DFT results

crystal; system; functional; QTAIM charge of a single As atom 4.4 Å away from the defect centre [e]; q_Bader(Ga) averaged over 2 atoms 5.3 Å from the defect center [e]
ZB GaAs; F-on-As substitution (F_{As}), q = 0; r2SCAN meta-GGA; -0.67; 0.66